Simulation summary

* Cd2 S2 Se1 Zn1 (Imm2): DFT-PBEsol ΔEf -0.7 eV per atom
* In2Al3N2Sb3 (R3m): DFT (LDA) ΔEf 0.0 eV per atom
* Ag1 Pt1 Y2 (Amm2): DFT-HSE06 (remark: without LO-TO splitting) highest-frequency Γ mode without LO–TO splitting 181 cm-1
* Au1 Co1 S2 (R-3m): DFT-r2SCAN volume 17 Å3/atom
* ZnIn2TiO6 (R3): DFT-PBEsol ΔEf -2.0 eV per atom
* Li2 Mg1 Se4 Zr1 (P2/m): r2SCAN+rVV10 hole conductivity effective mass (directional harmonic mean) 0.466 m_e
* Cs1 K1 O2 Tl2 (Cm): DFT-PBEsol ΔEf -1.0 eV per atom
* GaSbNP (P3m1): DFT-r2SCAN electronic density of states near the Fermi level (within about 0.2 eV) 0.303 states/eV per atom